Calculated properties

r2SCAN gives Mg₂Y₃ (P4/mmm, No. 123) a volume of 29.0 Å3/atom.
r2SCAN predicts that Si₃As₄ (P4̄3m, No. 215) has a volume of 21.6 Å3/atom.
optPBE-vdW gives Au2ZnIn3 (Pn-3m) a volume of 24.0 Å3/atom.
r2SCAN predicts that Y₅CoHg₄ (P4/mmm, No. 123) (at 2 GPa) has a volume of 23.7 Å3/atom.